DFT results

r²SCAN on HSE06 geometries run on monoclinic HfO2, F-Sn pair (F_O–Sn_Hf), charge 0, spin 1/2, on the O site with 3 Hf at a mean 2.08 Å, about C1 symmetry, nucleus: O with 3 Hf at 2.13 to 2.21 Å and 1 Sn at 2.21 Å, 2.21 Å from the atom with the most spin (remark: this charge is never the stable one) finished: quadrupole coupling eQVzz/h of ¹⁷O = -1.20 MHz, net spin on the atom (in its Voronoi cell) = 0.091 electrons